Co4TaSc3 in P4/mmm by r²SCAN → volume 15.3 Å³ per atom
CuGa3As2Te2 in P-4m2 by HSE06 → theoretical band gap Eg 0.93 eV
Sn2ZnHgAs4 in I-4, temperature: 300 by Boltzmann equation in the hybrid HSE06 (remark: without scattering by electrons) → direction-averaged lattice thermal conductivity κ_lat at 300 K from the HSE06 phonon BTE 4.78 W/m-K, HSE06-BTE phonon thermal conductivity at 300 K, minimised over all directions 4.67 W/m-K, ratio of maximum to minimum directional lattice thermal conductivity at 300 K from the Boltzmann transport equation with HSE06 1.03
CsAgN2O6 in C2/m by HSE06 → theoretical band gap Eg 4.49 eV